Within r2SCAN, AgScP2O7 (space group P21/c) is found to have a r2SCAN gap without the coupling of 3.90 eV. Within r2SCAN, Cr7Se8 (space group C2/m) is found to have a magnetisation of 1.03 T and a spin polarisation at Fermi level of 100 %.